DFT results

Within r²SCAN, cleavage through a sheet of Cr on Cu sites in the (100) plane of Cu [Fm-3m] (3.92 Cr per nm² or 1 per 4 primitive cells of the plane, neutral cell, cut between atomic planes 1.79 Å apart) (remark: this method missed its lab check) is found to have a segregation energy per Cr atom from the bulk to the relaxed fracture surface (negative for an embrittler) of -0.14 eV and a relative change in relaxed cleavage energy compared with the pristine crystal of -2.4 %.
Within PBEsol on rescaled r2SCAN geometries, brittle cleavage along a (111) sheet of Cr solutes occupying Rh lattice sites in rhodium metal (Rh) [Fm-3m, No. 225] (Cr areal density 4.0 nm⁻², i.e. 1 per 4 in-plane primitive cells, uncharged cell, interlayer spacing 2.19 Å at the cut) (remark: the same calculation in r2SCAN missed its lab check) is found to have a segregation energy per Cr atom from the bulk to the relaxed fracture surface (negative for an embrittler) of 0.32 eV and a relative change in relaxed cleavage energy compared with the pristine crystal of 4.2 %.